| Formula | System | Theory | Remark | ¹⁷O quadrupole coupling constant (C_Q) [MHz] |
|---|---|---|---|---|
| low-density a-InGaZnO₄ model with ρ = 5.53 g·cm⁻³ | O atom (bonded to 1 In, 2 Ga and 1 Zn; 3.75 Å from the defect) at an O vacancy holding one H (charge -1; as H on metal; the missing O was bonded to 2 In and 1 Zn; nearest metals In at 2.0 Å, In at 2.1 Å, Zn at 2.7 Å, Zn at 3.5 Å and In at 3.6 Å) | LAK on r²SCAN geometries | such values missed their lab check; a learned potential made the glass; it may ionize in a larger cell; metals trap two of the electrons, and in HSE06 such forms are almost never as stable as charge +1 | 4.41 |